{"compound": "AuH₂NaO₂", "space_group": "Pm", "method": "SCAN", "electronic density of states near the Fermi level (within about 0.2 eV) [states/eV per atom]": 0.104}